According to r2SCAN, NaLaMnO4 (P4/nmm) has a total magnetic moment per atom of 0.4 μ_B/atom. At the PBE level, cubic LaAlO3 (Pm-3m) (uniaxial strain ∥ [110]: +2%, transverse dimensions constant) shows an average nearest-neighbor distance ⟨dNN⟩ of 2.072 Å, a min. La–1NN distance of 2.696 Å and a distance from La to its farthest first-shell neighbor of 2.750 Å. At the PBEsol level, Pb3Ti2SnO9 (P4mm) shows a me* of 0.77 m0. At the SevenNet-l3i5+D3(BJ) (machine-learned potential) level, Y6ScInN8 (C2/m) (remark: without LO-TO splitting) shows a top zone-centre optical mode of 563 1/cm. At the RPBE level, MnCuTe2 (P-3m1) shows a formation energy of -0.1 eV atom⁻¹. According to SevenNet-l3i5 (machine-learned potential), MgZnSc4O8 (F-43m) has a formation energy of -3.1 eV atom⁻¹. At the r2SCAN+D3(BJ) level, Sn2Pt2S7Se (Cm) shows a min. Pt–1NN distance of 2.386 Å and a distance from Pt to its farthest first-shell neighbor of 2.495 Å. At the MACE-MPA-0 (machine-learned potential) level, Ti2Mo3Ni (Cm) (under 6 GPa) shows a volume of 15 Å³/atom. At the PBE level, MgHfFe2Pt2 (Imm2) (+1% biaxial strain in the (001) plane) shows a volume of 16 Å³/atom. At the MACE-MPA-0 (machine-learned potential) level, Al2CS (P3m1) shows a bulk elastic modulus of 106 GPa. According to r2SCAN+rVV10, MgZnSi2As4 (I-4) (uniaxial [110] strain of -3.6%) (remark: doubtful) has a me* of 0.26 m0. At the PBE level, Rb2PtH6 (Fm-3m) shows a calculated band gap of 4.1 eV.